Calculated properties

niobium aluminum antimonide (Nb5AlSb2) (I4/mcm); r²SCAN+rVV10; total magnetic moment per atom: 0.00 Bohr magnetons per atom
lanthanum cerium copper oxide (LaCeCuO4) (P3m1); r²SCAN+U; total magnetic moment per atom: 0.00 Bohr magnetons per atom
erbium ruthenium silicide (ErRu2Si2) (I4/mmm); r²SCAN (remark: 4f moments left out); total magnetic moment per atom: 0.00 Bohr magnetons per atom
Pt2Al3O6H (P-3m1); r²SCAN+D4; total magnetic moment per atom: 0.00 Bohr magnetons per atom